DFT results

At the vdW-DF2 level, Se substituting for Te in AgTeF6 in P-31c (1 in 4) shows a density of states within about 0.4 eV of the Fermi level of 0.196 states/eV per atom. At the r²SCAN+SOC level, monoclinic Cd$_4$ZnS$_3$Se$_2$ in Cm (remark: doubtful: it includes the strain energy of another functional's geometry) shows a formation energy of -0.8 eV/atom. At the r2SCAN meta-GGA level, triclinic Nb$_2$MoAl$_2$ in P-1 shows a computed band gap of 0.0 eV. At the DFT (PBEsol) level, the (100) surface plane of tetragonal InAl$_2$P$_2$Sb in I-4m2 (slab thickness = 4.1 Å) shows an electron affinity of 3.6 eV. At the r2SCAN meta-GGA level, a slab model of the (001) surface of Pb$_3$S$_2$Br$_2$ (film thickness ~8 Å, plane indexed on the ordered lattice, Cl replacing the outermost Br atoms) shows an electron affinity of 3.4 eV. At the DFT (PBEsol) level, the (11-20) surface plane of trigonal Au$_3$In$_3$BiSb$_2$ in P3m1 (slab thickness = 4.6 Å) (remark: doubtful) shows a density of states within about 0.2 eV of the Fermi level of 0.528 states/eV per atom. At the r2SCAN meta-GGA level, a neutral bromine interstitial in trigonal TlCdSbBr$_6$ in P312 (27-atom supercell) shows a largest shift of a host atom of 1.395 Å. At the r2SCAN meta-GGA level, a neutral vacancy on the tantalum sublattice in tetragonal TaNbW$_4$Mo$_2$ in P-4m2 (32-atom supercell) shows a density of states within about 0.4 eV of the Fermi level of 0.559 states/eV per atom. According to r2SCAN meta-GGA, the (010) surface plane of monoclinic Ba$_2$Pt$_2$In in C2/c (slab thickness = 9.3 Å) has a surface energy of 0.8 J/m2. According to RS-DDH, an indium-for-strontium substitution in tetragonal perovskite SrHfO$_3$ (1 of 8 replaced) has a computed widest gap near the Fermi level of 2.160 eV, a computed gap between filled and empty levels of 1.904 eV, a net spin moment of the cell of 1 μB and a largest spin moment on one atom of 0.326 μB. Measurements on undoped SrHfO3 (cubic perovskite, Pm-3m) find a band gap of 6.1 eV. At the r2SCAN meta-GGA level, a neutral missing N atom (VN) in AuMn$_3$N in Pm$\bar{3}$m (supercell of 35 atoms) (remark: not the ground state) shows a mean outward shift of the defect site's first shell of neighbours of -0.017 Å and a largest shift of a host atom of 0.030 Å. At the r2SCAN meta-GGA level, hexagonal CoPt$_5$ in P-62m shows a lattice constant a of 4.756 Å, a lattice constant c of 4.549 Å, a density of 19.27 g/cm³, a mean distance to the nearest neighbour of 2.730 Å and a shortest distance between two atoms of 2.714 Å. At the HSE06 hybrid DFT level, the (11-20) surface plane of trigonal CdHg$_2$ZnS$_4$ in P3m1 (slab thickness = 4.0 Å) shows a mean distance to the nearest neighbour of 2.379 Å, a distance between the film's outermost nuclei of 2.519 Å and a shortest distance between two atoms of 2.259 Å. At the r²SCAN+D3(BJ)-ATM level, a carbon-for-oxygen substitution (site 5 of 7) in orthorhombic Ba$_2$Ti$_{13}$O$_{22}$ in Cmce (1 of 44 replaced) shows a substitution energy of 4.9 eV. At the PET-OMat-S (machine-learned potential) level, cubic TaMnFeSn in F-43m (remark: without LO-TO splitting) shows a highest zone-center phonon frequency of 268 cm-1. At the PBEsol+D3(BJ) level, a (001) film of Ca4LaSe5 (about 15 Å thick ({100} on the underlying cubic axes), with Sr for the outermost Ca) shows a work function of 2.3 eV. At the r2SCAN meta-GGA level, monoclinic SrWF$_5$ in C2/c shows a lattice constant a of 9.344 Å, a lattice constant b of 6.770 Å and a lattice constant c of 8.032 Å. At the PET-MAD-S 1.6+D3(BJ) (machine-learned potential) level, monoclinic Bi$_2$Sb$_4$Se$_3$Te$_6$ in Cm shows a shear modulus (Hill average) of 18.42 GPa, a Young's modulus (Hill average) of 46.15 GPa and a Poisson's ratio (Hill average) of 0.253. At the HSEsol level, the (110) surface plane of tetragonal Pt$_2$Au in I4/mmm (slab thickness = 7.9 Å) shows a work function of 5.7 eV. According to r²SCAN+SOC, tetragonal MgLaAgSi$_2$ in I-4m2 has a volume of 20 Å³/atom. According to r2SCAN meta-GGA, a silver-for-indium substitution in corundum-type In$_2$S$_3$ (1 of 16 replaced) has a substitution energy of 3.1 eV. At the r2SCAN meta-GGA level, the (010) surface plane of monoclinic La$_3$PtCu in C2/m (slab thickness = 8.1 Å) shows a work function of 2.9 eV. According to MACE-MPA-0 (machine-learned potential), a niobium-for-tantalum substitution in D022 TaAl$_3$ in I4/mmm (1 of 9 replaced) has a substitution energy of -0.5 eV. According to r2SCAN meta-GGA, In2PN in Pmc21 has an energy of mixing from InN and InP in the P63mc structure of 104.0 meV/atom.